Computed values

| Formula | Symmetry | Case | Theory | Remark | Adsorption energy per Cl atom relative to ½ Cl2 (negative = bound, no ZPE) [eV] |
|---|---|---|---|---|---|
| NbP | I41md | free-standing 0.67 nm thick (100) film, 4 atomic layers, with 2.6 Cl atoms/nm² adsorbed in an ordered layer on the top face | r2SCAN meta-GGA | not checked against measurements | -3.90 |
| Os | No. 194 | free-standing (0001) slab, 1.08 nm thick,, 5 atomic layers thick, top surface covered by an ordered chlorine overlayer at 7.7 atoms nm⁻² | PBEsol on rescaled r2SCAN geometries | not checked against measurements; the adsorbed atoms are so close that they probably repel and overlap | -1.69 |